DFT results

At the DFT-r2SCAN level, MnFeCo$_3$Ni$_3$ (space group P$\bar{4}$m2) (ε$_{biax}$ = -1% in the (001) plane) shows a total magnetic moment per atom of 1.7 μB/atom.
At the PET-OMAD-S (machine-learned potential) level, Ag5CuSn2 (space group Pmm2) (remark: without LO-TO splitting) shows a highest phonon wavenumber at q = 0 (without LO–TO splitting) of 169 cm⁻¹.
At the PET-OMat-S (machine-learned potential) level, chalcopyrite LiAlTe$_2$ shows a Hill shear modulus of 13.37 GPa, an aggregate Young's modulus Y (VRH) of 34.59 GPa, an elastic stiffness c11 of 39.52 GPa, an elastic stiffness c12 of 19.31 GPa, an elastic stiffness c13 of 23.96 GPa and an elastic stiffness c33 of 38.80 GPa.
According to PBE+D3(BJ), SbB3N4 (space group Pmm2) has a mass density of 3.400 g cm⁻³, a mean distance to the closest neighbouring atom of 1.473 Å, an a-axis lattice constant of 2.663 Å, a b-axis lattice constant of 6.341 Å, a length of lattice vector c of 6.081 Å and a ⟨d$_{NN}$⟩ (Sb site, 3-fold coordination) of 2.182 Å.
According to PET-OMAD-S (machine-learned potential), Al5InP6 (space group P31m) has an elastic stiffness c44 of 32.45 GPa, a Poisson's ratio (Hill) of 0.291, a H$_V$ (empirical estimate) of 5.810 GPa, a longitudinal sound speed in the polycrystalline material of 6.771 km/s, a transverse sound velocity v$_t$ of the polycrystalline aggregate of 3.679 km/s and an elastic-constant Debye temperature T$_D$ of 441.5 K.
According to DFT-r2SCAN, Pb3H5Br (space group Cmc21) (at 4.5 GPa) has a cell volume per atom of 16 A^3/atom.
At the DFT-PBEsol level, Cu3PS4 (space group Pc) shows an E$_f$ of -0.2 eV per atom.
At the DFT-PBEsol level, YSc$_2$In$_3$N$_6$ (space group C2) shows a mass density of 6.759 g cm⁻³, a mean distance to the closest neighbouring atom of 2.271 Å, an a-axis lattice constant of 5.709 Å, a b-axis lattice constant of 9.771 Å, a length of lattice vector c of 5.679 Å and a lattice parameter β (conventional cell) of 109.6 deg.
According to DFT (LDA), AgIn$_4$ (space group Ccce) (remark: doubtful: it includes the strain energy of another functional's geometry) has an E$_f$ of 0.0 eV per atom.
According to DFT-PBE, ordered Cd$_{0.25}$Hg$_{0.5}$Zn$_{0.25}$Te (space group Pmm2) (+2.4% [001] uniaxial strain) has a total energy per atom referenced to zero strain of 1.561 meV per atom and a uniaxial stress (tension positive) of 0.636 GPa.
According to PET-OMat-S (machine-learned potential), Fe5NiSnGe (space group Amm2) (remark: without LO-TO splitting) has a highest phonon wavenumber at q = 0 (without LO–TO splitting) of 285 cm⁻¹.
According to DFT-PBEsol, Ta$_2$Nb$_3$MoC$_6$ (space group P3m1) has a bulk modulus of 334 GPa.
According to WC, B2 NiZn has an E$_f$ of -0.3 eV per atom.
According to mBJ, Li$_4$TaBiV$_2$O$_{12}$ (space group R3) (ε$_{biax}$ = +1.6% in the (0001) plane) has a calculated energy gap of 2.2 eV.
At the revPBE level, NiAgSi$_4$ (space group P4/mmm) (at p = 6 GPa) (remark: doubtful: it relaxed to a cell whose proportions differ from the given one's by over 8%) shows a cell volume per atom of 15 A^3/atom.
At the DFT-PBEsol level, NiAl$_2$ (space group P$\bar{3}$m1) (ε$_{biax}$ = +1% in the (0001) plane) (remark: without LO-TO splitting) shows a highest phonon wavenumber at q = 0 (without LO–TO splitting) of 357 cm⁻¹.